Calculated properties

According to r2SCAN meta-GGA, Ir6Cu6Al11Ga [P1] (middle pair) has a shortest Ga···Ga pair distance d_min of 4.227 Å.